When BaMn4O12 (No. 229) is calculated with DFT (r2SCAN), the crystal density is 4.50 g cm⁻³, the formation energy with respect to competing phases is 611 meV/atom, the E_coh per atom is 4.10 eV atom⁻¹ and the total DOS at the Fermi energy is 0.67 per eV per atom.

We ran DFT (r2SCAN) on Ti3Nb2Sb (No. 2) (remark: the magnetic order is undecided) and found that its magnetization M is 0.1 μ_B/atom.

When MnIrAl (No. 123) is calculated with DFT (r2SCAN), the largest site-resolved magnetic moment is 3.77 μB, the volume magnetization μ0M is 0.00 T, the absolute spin polarisation at the Fermi level is 0.00 % and the energy gain of the FM state over the most stable alternative spin configuration is -177 meV per magnetic atom.

We ran hybrid DFT (HSE06) on Fe2TiO5 (No. 9) and found that its calculated electronic band gap is 3.4 eV. In experiments on Fe2TiO5 (Cmcm), the band gap is 2.2 eV (n-type).